DFT results

1. Pb₄Al₆O₁₂Te [I-43m, No. 217]: r2SCAN meta-GGA volume 18.1 Å³ per atom
2. In₂Al₄N₃As₃ [P3m1, No. 156]: PET-OMat-S (machine-learned potential) bulk modulus 83 GPa